| crystal | symmetry | case | method | remark | result |
|---|---|---|---|---|---|
| NiCu3 | P4/mmm | (110) surface, 5.3 Å film | r2SCAN+rVV10 | - | density of states within about 0.2 eV of the Fermi energy 0.694 states/eV per atom |
| ordered NbW0.2Mo0.8(101) surface | P4/mmm | film thickness 12.5 Å | r2SCAN+SOC | doubtful | density of states within about 0.2 eV of the Fermi energy 0.854 states/eV per atom |
| Ti2InN | P63/mmc | - | r2SCAN+SOC | - | density of states within about 0.2 eV of the Fermi energy 0.535 states/eV per atom |
| Ti3Fe2Al(101) surface | P4/mmm | film thickness 5.6 Å | r2SCAN | - | density of states within about 0.2 eV of the Fermi energy 0.963 states/eV per atom |
| AuAgSb | F-43m | - | optB86b-vdW | - | density of states within about 0.2 eV of the Fermi energy 0.341 states/eV per atom; mean Fermi speed 9.505 10⁵ m/s |
| FeCo4Ni4(001) surface | I4/mmm | film thickness 5.2 Å | r2SCAN+rVV10 | - | density of states within about 0.2 eV of the Fermi energy 0.989 states/eV per atom; near-EF spin polarization -74.48 %; largest on-site spin moment 3.295 μB |
| Zr4CoPt(100) surface | I422 | film thickness 9.7 Å | PBEsol | - | density of states within about 0.2 eV of the Fermi energy 1.351 states/eV per atom |
| Mg4PdAl | I422 | - | MS-B86bl | - | density of states within about 0.2 eV of the Fermi energy 0.321 states/eV per atom |
| LuAu3 | - | (100) film, about 7 Å thick, with Cu for the outermost Au | PBEsol | - | density of states within about 0.2 eV of the Fermi energy 0.436 states/eV per atom |
| PtSbSe | Pmn21 | - | r2SCAN | - | density of states within about 0.2 eV of the Fermi energy 0.486 states/eV per atom |
| Ta5WMo6(001) surface | Immm | film thickness 6.8 Å | PBEsol | - | density of states within about 0.2 eV of the Fermi energy 1.109 states/eV per atom |
| Ti3TaW4(100) surface | Cmm2 | film thickness 7.9 Å | PBEsol | - | density of states within about 0.2 eV of the Fermi energy 1.177 states/eV per atom |
| Rh3BSn(100) surface | I4/mcm | film thickness 5.7 Å | r2SCAN | doubtful | density of states within about 0.2 eV of the Fermi energy 0.305 states/eV per atom |
| Co3Ga2Ge2 | Immm | - | SG4 | - | density of states within about 0.2 eV of the Fermi energy 0.548 states/eV per atom |
| ScPdAuZn | F-43m | (110) surface, 9.0 Å film | HSE06 | doubtful: the k-mesh, or the interpolation on it, may be too coarse | density of states within about 0.2 eV of the Fermi energy 0.384 states/eV per atom |
| Sc5Co2(001) surface | C2/c | film thickness 9.5 Å | LDA | - | density of states within about 0.2 eV of the Fermi energy 1.067 states/eV per atom |
| NbCuSe2(11-20) surface | P63mc | film thickness 7.0 Å | BEEF-vdW | - | density of states within about 0.2 eV of the Fermi energy 0.249 states/eV per atom |
| SrPt2InSb(010) surface | P21/m | film thickness 4.5 Å | HSE06 | - | density of states within about 0.2 eV of the Fermi energy 0.345 states/eV per atom |
| AlB2 (aluminium diboride) | P6/mmm | - | HSE06 | - | density of states within about 0.2 eV of the Fermi energy 0.109 states/eV per atom |
| ZrMnGe2(101) surface | P4/nmm | film thickness 10.4 Å | HISS | - | density of states within about 0.2 eV of the Fermi energy 0.306 states/eV per atom; near-EF spin polarization 23.63 %; largest on-site spin moment 4.320 μB |
| Mg2RhSi | P63/mmc | - | rev-vdW-DF2 | - | density of states within about 0.2 eV of the Fermi energy 0.193 states/eV per atom |
| CaMg5Ag2 | Immm | - | r2SCAN+SOC | - | density of states within about 0.2 eV of the Fermi energy 0.465 states/eV per atom |
| La2AlSi(100) surface | P21/m | film thickness 17.5 Å | OFR2 | - | density of states within about 0.2 eV of the Fermi energy 1.130 states/eV per atom |
| MgNb2Rh3(110) surface | P4/mmm | film thickness 4.1 Å | PBEsol | doubtful | density of states within about 0.2 eV of the Fermi energy 0.866 states/eV per atom |